{"compound": "MoTaCa2O6(112) surface", "space_group": "#14", "method": "r2SCAN+U", "surface energy σ [J/m2]": 1.5}
{"compound": "In2Sc3Se6(001) surface", "space_group": "#12", "method": "r2SCAN+rVV10", "surface energy σ [J/m2]": 0.2}
{"compound": "AlCd2AgTe4(110) surface", "space_group": "#121", "method": "r2SCAN+rVV10", "surface energy σ [J/m2]": 0.4}
{"compound": "AlPd6Nb(111) surface", "space_group": "#123", "method": "r2SCAN", "surface energy σ [J/m2]": 1.8}
{"compound": "Bi3Y12AsO28(30-1) surface", "space_group": "#12", "method": "r2SCAN", "surface energy σ [J/m2]": 0.9}
{"compound": "Pt4Si", "space_group": "P4/nmm", "system": "(111) surface", "method": "r2SCAN", "surface energy σ [J/m2]": 1.7}
{"compound": "NiCdIn4", "space_group": "I4/mcm", "system": "(001) surface, no spin", "method": "r2SCAN", "surface energy σ [J/m2]": 0.6}
{"compound": "NiCoY(013) surface", "space_group": "#74", "method": "r2SCAN", "surface energy σ [J/m2]": 1.6}